{"compound": "CsZnTiOF5", "space_group": "Imma", "method": "r²SCAN", "nearest neighbours (Ti–O) [Å]": 1.86, "nearest neighbours (Ti–F) [Å]": 1.93, "nearest neighbours (Zn–F) [Å]": 1.98, "nearest neighbours (Cs–F) [Å]": 3.11}
{"compound": "Fe8Co2Ga", "space_group": "C2/m", "method": "r²SCAN", "nearest neighbours (Fe–Co) [Å]": 2.43, "nearest neighbours (Fe–Fe) [Å]": 2.47, "nearest neighbours (Fe–Ga) [Å]": 2.53}
{"compound": "Ti2MnAl", "space_group": "P4/mmm", "method": "r²SCAN", "nearest neighbours (Ti–Mn) [Å]": 2.57, "nearest neighbours (Ti–Al) [Å]": 2.75}
{"compound": "LaMn6As4", "space_group": "P-6m2", "method": "r²SCAN", "nearest neighbours (Mn–As) [Å]": 2.55, "nearest neighbours (La–As) [Å]": 3.07}
{"compound": "NbVFe2Sb2", "space_group": "Pm", "method": "r²SCAN", "nearest neighbours (Fe–Sb) [Å]": 2.48, "nearest neighbours (V–Fe) [Å]": 2.49, "nearest neighbours (Nb–Fe) [Å]": 2.55}
{"compound": "LaNi4Zn2", "space_group": "I4/mmm", "method": "r²SCAN", "nearest neighbours (Ni–Ni) [Å]": 2.40, "nearest neighbours (Zn–Zn) [Å]": 2.54, "nearest neighbours (La–Ni) [Å]": 2.72}
{"compound": "LaSc2Pd3", "space_group": "P4/mmm", "method": "r²SCAN", "nearest neighbours (Sc–Pd) [Å]": 2.78, "nearest neighbours (La–Pd) [Å]": 3.24}
{"compound": "RhIr3Ga4", "space_group": "P4/mmm", "method": "r²SCAN", "nearest neighbours (Ir–Ga) [Å]": 2.61, "nearest neighbours (Rh–Ga) [Å]": 2.61}
{"compound": "BaSrCu2Sn4", "space_group": "Amm2", "method": "r²SCAN", "nearest neighbours (Cu–Sn) [Å]": 2.57, "nearest neighbours (Sr–Sn) [Å]": 3.51, "nearest neighbours (Ba–Sn) [Å]": 3.55}
{"compound": "Na2Y2NpSe6", "space_group": "C2/m", "method": "r2SCAN+rVV10", "nearest neighbours (Np–Se) [Å]": 2.82, "nearest neighbours (Y–Se) [Å]": 2.86, "nearest neighbours (Na–Se) [Å]": 3.00}
{"compound": "Ca6Sb2AsP", "space_group": "P21/c", "method": "r2SCAN+rVV10", "nearest neighbours (Ca–P) [Å]": 2.79, "nearest neighbours (Ca–As) [Å]": 2.84, "nearest neighbours (Ca–Sb) [Å]": 3.14}
{"compound": "Ca2InAl", "space_group": "P4/mmm", "method": "r²SCAN", "nearest neighbours (Ca–Al) [Å]": 3.27, "nearest neighbours (Ca–In) [Å]": 3.27}